## a-InGaZnO (In:Ga:Zn = 3:2:1), O atom (bonded to 2 In and 2 Ga; 2.79 Å from the defect) at interstitial H (charge +1; as a hydroxyl; nearest metals Ga at 2.4 Å, In at 2.6 Å, Ga at 2.7 Å, Ga at 2.7 Å and In at 3.2 Å)
DFT-r2SCAN results
remark: such values missed their lab check; a learned potential made the glass
¹⁷O quadrupolar coupling constant C_Q: 3.37 MHz
EFG tensor asymmetry: 0.32

## amorphous In-Ga-Zn oxide (In:Ga:Zn = 1:1:2), O atom (bonded to 1 In, 1 Ga and 2 Zn; 3.68 Å from the defect) at an O vacancy holding two H (charge +2; as one H on metal and a hydroxyl; the missing O was bonded to 1 Ga and 2 Zn; nearest metals Ga at 1.9 Å, Zn at 2.0 Å, Zn at 2.5 Å, Ga at 3.3 Å and Zn at 3.4 Å)
LAK on r2SCAN geometries results
remark: such values missed their lab check; a learned potential made the glass
¹⁷O quadrupolar coupling constant C_Q: 1.96 MHz

## amorphous In-Ga oxide (In:Ga = 1:1), O atom (bonded to 2 In and 1 Ga; 3.07 Å from the defect) at interstitial H (charge +1; as a hydroxyl; nearest metals Ga at 2.4 Å, In at 2.6 Å, In at 2.6 Å, In at 2.7 Å and In at 2.9 Å)
HSE06 on r2SCAN geometries results
remark: such values missed their lab check; a learned potential made the glass
¹⁷O quadrupolar coupling constant C_Q: 5.94 MHz

## a-InGaZnO (In:Ga:Zn = 5:1:6), O atom (bonded to 1 In, 1 Ga and 1 Zn at 1.82 to 2.10 Å), defect-free, quenched sample 7
HSE06 on r2SCAN geometries results
remark: such values missed their lab check; a learned potential made the glass
¹⁷O quadrupolar coupling constant C_Q: 4.46 MHz

## a-InGaZnO (In:Ga:Zn = 1:1:4), O atom (bonded to 1 In, 1 Ga and 1 Zn at 1.84 to 2.01 Å), defect-free, quenched sample 6
DFT-r2SCAN results
remark: such values missed their lab check; a learned potential made the glass; the sign means little, as η is near 1
¹⁷O quadrupolar coupling constant C_Q: 5.06 MHz
EFG tensor asymmetry: 0.97

## a-InGaZnO (In:Ga:Zn = 3:1:1), O atom (bonded to 1 In and 3 Ga at 1.93 to 2.41 Å), defect-free, quenched sample 7
HSE06 on r2SCAN geometries results
remark: such values missed their lab check; a learned potential made the glass; the sign means little, as η is near 1
¹⁷O quadrupolar coupling constant C_Q: -2.06 MHz

## amorphous In-Ga-Zn oxide (In:Ga:Zn = 4:1:1), O atom (of a hydroxyl; neighbours In at 2.15 Å (which has 6 O), In at 2.16 Å (5 O); H at 0.978 Å; 0.98 Å from the defect) at interstitial H (charge -1; as a hydroxyl; nearest metals In at 2.6 Å, In at 2.7 Å, In at 2.8 Å, Zn at 3.2 Å and In at 3.2 Å)
LAK on r2SCAN geometries results
remark: such values missed their lab check; a learned potential made the glass; it may ionize in a larger cell; metals trap two of the electrons, and in HSE06 such forms are almost never as stable as charge +1
¹⁷O quadrupolar coupling constant C_Q: -6.52 MHz
EFG tensor asymmetry: 0.63

## amorphous In-Ga oxide (In:Ga = 3:1), O atom (bonded to 3 In; 1.47 Å from the defect) at interstitial H (charge -1; as a hydroxyl; nearest metals In at 2.3 Å, In at 2.4 Å, In at 2.7 Å, In at 2.9 Å and In at 2.9 Å)
LAK on r2SCAN geometries results
remark: such values missed their lab check; a learned potential made the glass; metals trap two of the electrons, and in HSE06 such forms are almost never as stable as charge +1
¹⁷O quadrupolar coupling constant C_Q: 5.16 MHz

## amorphous gallium zinc oxide with an atomic Ga:Zn ratio of 1:1, O atom (bonded to 1 Ga and 3 Zn at 1.94 to 2.01 Å), defect-free, quenched sample 7
DFT-r2SCAN results
remark: such values missed their lab check; a learned potential made the glass
¹⁷O quadrupolar coupling constant C_Q: -2.56 MHz
EFG tensor asymmetry: 0.74

## amorphous indium zinc oxide with an atomic In:Zn ratio of 1:5, O atom (bonded to 2 In and 1 Zn; to 2 In and 2 Zn without the defect; 2.31 Å from the defect) at an O vacancy (charge 0; the missing O was bonded to 2 In and 2 Zn; nearest metals In at 1.2 Å, Zn at 2.0 Å, In at 2.5 Å, Zn at 2.7 Å and Zn at 3.6 Å)
HSE06 on r2SCAN geometries results
remark: such values missed their lab check; a learned potential made the glass
¹⁷O quadrupolar coupling constant C_Q: 5.27 MHz

## amorphous indium gallium oxide with an atomic In:Ga ratio of 1:2, O atom (bonded to 3 Ga at 1.89 to 1.93 Å), defect-free, quenched sample 4
HSE06 on r2SCAN geometries results
remark: such values missed their lab check; a learned potential made the glass
¹⁷O quadrupolar coupling constant C_Q: 6.30 MHz

## amorphous gallium zinc oxide with an atomic Ga:Zn ratio of 5:1, O atom (bonded to 2 Ga and 1 Zn; 3.71 Å from the defect) at an O vacancy holding one H (charge -1; as H on metal; the missing O was bonded to 3 Ga; nearest metals Ga at 1.8 Å, Ga at 1.8 Å, Ga at 1.9 Å, Zn at 3.6 Å and Ga at 3.6 Å)
DFT-r2SCAN results
remark: such values missed their lab check; a learned potential made the glass; metals trap two of the electrons
¹⁷O quadrupolar coupling constant C_Q: 5.11 MHz
EFG tensor asymmetry: 0.71

## reduced-density amorphous InGaZnO4 (ρ = 4.75 g cm⁻³), O atom (bonded to 2 In, 1 Ga and 1 Zn; 3.27 Å from the defect) at an O vacancy (charge 0; the missing O was bonded to 2 In and 1 Ga; nearest metals In at 1.5 Å, Ga at 1.7 Å, Zn at 2.5 Å, In at 2.7 Å and Ga at 3.0 Å)
HSE06 on r2SCAN geometries results
remark: such values missed their lab check; a learned potential made the glass; includes a lasting rearrangement of the glass
¹⁷O quadrupolar coupling constant C_Q: 4.43 MHz

## amorphous indium zinc oxide with an atomic In:Zn ratio of 2:1, O atom (bonded to 3 In; 3.31 Å from the defect) at interstitial H (charge +1; as a hydroxyl; nearest metals In at 2.6 Å, In at 2.7 Å, In at 2.7 Å, Zn at 2.8 Å and In at 2.9 Å)
LAK on r2SCAN geometries results
remark: such values missed their lab check; a learned potential made the glass; includes a lasting rearrangement of the glass
¹⁷O quadrupolar coupling constant C_Q: 5.64 MHz

## amorphous indium zinc oxide with an atomic In:Zn ratio of 5:1, O atom (bonded to 4 In at 2.14 to 2.22 Å) (the higher in coupling of 2 such), defect-free, quenched sample 3
HSE06 on r2SCAN geometries results
remark: such values missed their lab check; a learned potential made the glass
¹⁷O quadrupolar coupling constant C_Q: 1.97 MHz

## a-InGaZnO (In:Ga:Zn = 3:1:2), O atom (bonded to 2 In and 2 Zn; 2.97 Å from the defect) at interstitial H (charge -1; as a hydroxyl; nearest metals In at 2.5 Å, In at 2.6 Å, Zn at 2.6 Å, Zn at 2.7 Å and Zn at 2.7 Å)
LAK on r2SCAN geometries results
remark: such values missed their lab check; a learned potential made the glass; metals trap two of the electrons, and in HSE06 such forms are almost never as stable as charge +1; includes a lasting rearrangement of the glass
¹⁷O quadrupolar coupling constant C_Q: -2.67 MHz